First-principles data

Within r2SCAN, Al2AcLaO6 in Fm-3m is found to have a net spin moment of 0.00 μB/atom. TaPt3 in Pm-3m was studied in r2SCAN (remark: the magnetic order is undecided), where its net spin moment equals 0.00 μB/atom. Yb3Ga8 in Immm was studied in r2SCAN, where its net spin moment equals 0.00 μB/atom. InTl5Dy2 in Amm2 was studied in r2SCAN (remark: 4f moments left out), where its net spin moment equals 0.00 μB/atom. Ni4La2GeP3 in P4mm was studied in r2SCAN, where its net spin moment equals 0.00 μB/atom. Within r2SCAN+rVV10, PbBaGeI4 in P2/m is found to have a net spin moment of 0.00 μB/atom. Within r2SCAN, Tl2HgSnS4 in I-42m is found to have a net spin moment of 0.00 μB/atom. Within r2SCAN, RbH in Pm-3m is found to have a net spin moment of 0.00 μB/atom. Within r2SCAN+rVV10, wurtzite InAs in P63mc is found to have a net spin moment of 0.00 μB/atom. Within r2SCAN, Al4Ra in I4/mmm is found to have a net spin moment of 0.00 μB/atom. Within r2SCAN, AgScS2 in Pnma is found to have a net spin moment of 0.00 μB/atom. Sn2KCsO3 in Cm was studied in r2SCAN, where its net spin moment equals 0.00 μB/atom. Within r2SCAN, Si3P2 in P2_1/m is found to have a net spin moment of 0.00 μB/atom. ZrP2S7 in C2 was studied in r2SCAN+rVV10, where its net spin moment equals 0.00 μB/atom. Within r2SCAN+rVV10, TlCs2SbI6 in C2/m is found to have a net spin moment of 0.00 μB/atom. Ba2ZnCl6 in I4/mmm was studied in r2SCAN+rVV10, where its net spin moment equals 0.00 μB/atom.